Compound	Symmetry	Method	E_form [eV/atom]
PbIn2S4	Pnma	r²SCAN+rVV10	-0.77
Ta3W6Mo	P21/m, #11	r2SCAN meta-GGA	-0.10
Al2TeSe4	I4/m	r²SCAN+rVV10	-0.72
CsHf4S8	R-3m, #166	r²SCAN+rVV10	-1.84